Calculated properties

compound, case, theory, remark, height above the adsorbate-free surface's top heavy atom [Å]
pristine monoclinic HfO2(001), "Cl atom (bonded to Ta, and to Hf of the surface; Cl-Ta 2.40 Å, Cl-surface Hf 2.85 Å) of intact adsorbed TaCl5, areal coverage of 0.95 per square nanometer", r2SCAN+rVV10, "the surface is metastable, as it has a lower form; at best metastable, as a reacted form is lower", 1.5